DFT results

compound, space group, functional, remark, Pockels coefficient (r51) [pm/V], Pockels coefficient (r33) [pm/V], Pockels coefficient (r42) [pm/V], Pockels coefficient (r13) [pm/V], Pockels coefficient (r23) [pm/V]
PbGa2O4, Ama2, r2SCAN, signs depend on the cell's orientation, -2.95, -1.42, 0.83, -0.50, 0.14